Computed values

r²SCAN gives the (100) Al<sub>4</sub>SnO<sub>7</sub> surface (space group Pmn2<sub>1</sub>, #31) (half a plane of SnO termination above AlO, from the bulk band edges) an electron affinity χ of 2.4 eV. HSE06 predicts that the (0001) surface of Cs3Cr2Cl9 (space group P63/mmc) (ending in Cs over 3 Cl, from the bulk band edges) has an electron affinity χ of 3.4 eV.